We ran r²SCAN on La2Rh3AgAs4 [P-4m2] and found that its reflectivity for light of wavelength 450 nm is 41 %, its reflectivity for light of wavelength 550 nm is 39 %, its reflectivity for light of wavelength 633 nm is 40 % and its reflectivity for light of wavelength 650 nm is 42 %.